* Cd3AsCl3 (Pnma, orthorhombic): r2SCAN+rVV10 electron effective mass 0.23 m_e
* PrBa2SbO6 (Fm-3m, cubic): DFT (r2SCAN) bulk over shear modulus 2.09, longitudinal sound speed 5.82 km/s, transverse sound speed 3.15 km/s, mean sound speed 3.52 km/s, Debye temperature 414 K, minimum lattice thermal conductivity 1.1 W/(m K)
* Cs2SrCaF6 (P4/mmm): DFT (r2SCAN) field gradient Vzz (Cs) 0.039 ×10²¹ V/m², field gradient's asymmetry (Cs) 0.00, quadrupole coupling size (Cs) 0.0032 MHz, highest NQR line (Cs) 0.0007 MHz, field gradient Vzz (Sr) 4.52 ×10²¹ V/m², field gradient's asymmetry (Sr) 0.00
* Rh5Hf4Mg (P4/mmm, tetragonal): DFT (r2SCAN) states at the Fermi level 0.60 per eV per atom
* half-Heusler LuNiBi (F-43m): DFT (r2SCAN) shear modulus 58.6 GPa, Young's modulus 145 GPa, Poisson ratio 0.24, density 11.5 g/cm³, hydrostatic bulk modulus 93.3 GPa, universal anisotropy index 0.09
* Mn5Nb4Ti (P4/mmm, tetragonal): DFT (r2SCAN) shear modulus 102 GPa, Young's modulus 265 GPa, Poisson ratio 0.30, density 8.25 g/cm³, hydrostatic bulk modulus 223 GPa, universal anisotropy index 0.87
* C12H8FeN10 (C2/m, monoclinic): r2SCAN+rVV10 shear modulus 4.7 GPa, Young's modulus 13.0 GPa, Poisson ratio 0.40, density 1.68 g/cm³, hydrostatic bulk modulus 19.1 GPa, universal anisotropy index 19
* Tl5KCl6 (C2/m, monoclinic): r2SCAN+rVV10 energy above hull 32 meV/atom, cohesive energy 3.08 eV/atom, density 5.53 g/cm³, formation energy with spin-orbit coupling -1.288 eV/atom
* Ti2Mn2BiSr3O12 (C2/m, monoclinic): r2SCAN+U energy above hull 45 meV/atom, density 6.18 g/cm³, formation energy with spin-orbit coupling -2.726 eV/atom
* Tm2LaTl3Te6 (C2/m, monoclinic): r2SCAN+rVV10 volume 35 Å³/atom
* Pt12Zn3Ge (P4/mmm): DFT (r2SCAN) field gradient Vzz (Ge) 0.79 ×10²¹ V/m², field gradient's asymmetry (Ge) 0.00, quadrupole coupling size (Ge) 3.73 MHz, highest NQR line (Ge) 0.622 MHz
* Mo3Ta4 (C2/m, monoclinic): DFT (r2SCAN) electrons per atom (filled shells, Ta 5d) 3.9, band centre from the Fermi level (filled shells, Ta 5d) -2.03 eV, electrons per atom (filled shells, Mo 4d) 5.3, band centre from the Fermi level (filled shells, Mo 4d) -2.06 eV